With EAM (force field), we obtain for Mo1 Ta1 (010) (Cmmm) (d_slab = 6.9 Å) a surface formation energy of 2.2 J/m2. With GGA-PBEsol, we obtain for the (11-20) surface of Al2Ni (P-3m1) (8.3 Å film) a surface formation energy of 1.6 J/m2. Calculations on ferroelectric sodium nitrite (100) (d_slab = 8.9 Å) with PBE+D2 (remark: doubtful: it includes the strain energy of another functional's geometry) yield a surface formation energy of 0.3 J/m2. Calculations on Ge6 Pb2 Si3 Sn1 (101̄0) (P31m) (d_slab = 6.2 Å) with DFT-LDA (remark: doubtful: it includes the strain energy of another functional's geometry) yield a surface formation energy of 0.7 J/m2. Calculations on the (010) surface of FeSb2 (Pnnm) (16.1 Å film) with GGA-PBEsol (remark: doubtful) yield a surface formation energy of 1.3 J/m2. Calculations on Cd1 Te2 Zn1 (112̄0) (R3m) (d_slab = 9.0 Å) with r²SCAN+D3(BJ) (remark: doubtful: it includes the strain energy of another functional's geometry) yield a surface formation energy of 0.4 J/m2. Calculations on the (110) surface of GdLi (Pm-3m) (5.2 Å film) with PW91 (remark: doubtful: it includes the strain energy of another functional's geometry) yield a surface formation energy of 0.7 J/m2. Calculations on Mo1 N2 W1 (110) (I4mm) (d_slab = 6.0 Å) with PET-OMat-S (machine-learned potential) yield a surface formation energy of 1.8 J/m2. Calculations on Ge2 Pd1 Pt1 (010) (Pmc2₁) (d_slab = 18.4 Å) with GGA-PBEsol yield a surface formation energy of 1.9 J/m2. Calculations on hexagonal gallium(III) phosphide (112̄0) (d_slab = 7.7 Å) with MACE-MPA-0 (machine-learned potential) yield a surface formation energy of 0.7 J/m2. Measurements on GaP (F-43m) find a surface energy of 0.94 J/m² ((110) face, fracture energy, fracture experiments). With GGA-PBE, we obtain for Bi2 Ni1 Pd1 (101̄0) (P3̄m1) (d_slab = 3.7 Å) a surface formation energy of 0.6 J/m2. With PET-OMAD-S (machine-learned potential), we obtain for the (010) surface of palladium disulfide (PdS₂) (Pbca) (d_slab = 8.4 Å) a surface formation energy of 0.7 J/m2.